DFT results

[HSE06] TiIr2In (P4/mmm), neutral N interstitial, 32-atom cell, from the pure elements (remark: doubtful: it includes the strain energy of another functional's geometry): formation energy = 0.34 eV
[SOGGA] Ni9In2Sb (P4/mmm), neutral V_{In}, 48-atom supercell, referenced to the pure elements (remark: doubtful: it includes the strain energy of another functional's geometry): formation energy = 3.51 eV
[PBEsol] HfPd9Sn2 (P4/mmm), neutral Hf_{Pd} (site 1 of 4), 24-atom supercell, referenced to the pure elements: formation energy = 1.87 eV
[r2SCAN+SOC] Sc7Ga3N2 (Cmmm), neutral V_{N}, 24-atom supercell, referenced to the pure elements (remark: doubtful: it includes the strain energy of another functional's geometry): formation energy = 5.17 eV